Calculated properties

When a neutral S-site vacancy in orthorhombic Pd₃Rb₂S₄ (space group Fmmm, no. 69) is calculated with r2SCAN with the RPA's correction, the energy of a vacancy of S with the RPA's correction is 2.33 eV.
When a neutral S vacancy in SrPb2S3 (space group Immm) is calculated with r2SCAN+rVV10 with the RPA's correction, the energy of a vacancy of S with the RPA's correction is 3.42 eV.